## CsCrI3 (cesium chromium triiodide) (Pbcn, no. 60)
r2SCAN+U+rVV10 results
elastic constant (C44): 1.1 GPa
elastic constant (C55): 5.1 GPa
elastic constant (C66): 10.4 GPa

## GdInO3 (Pnma)
DFT (r2SCAN) results
elastic constant (C11): 310 GPa
elastic constant (C12): 133 GPa
elastic constant (C13): 132 GPa
elastic constant (C22): 193 GPa
elastic constant (C23): 116 GPa
elastic constant (C33): 259 GPa

## cubic strontium titanate (Pm-3m, no. 221)
DFT (r2SCAN) results
elastic constant (C11): 353 GPa
elastic constant (C12): 108 GPa
elastic constant (C44): 122 GPa
measured: C11 318 GPa (single crystal), C12 100.64 GPa (cubic, single crystal, 298 K), C44 123 GPa (cubic, single crystal)

## InRuO4 (P2/c)
DFT (r2SCAN) results
elastic constant (C44): 83.3 GPa
elastic constant (C55): 93.1 GPa
elastic constant (C66): 87.7 GPa
elastic constant (C15): 7.4 GPa
elastic constant (C25): -13.0 GPa
elastic constant (C35): 4.9 GPa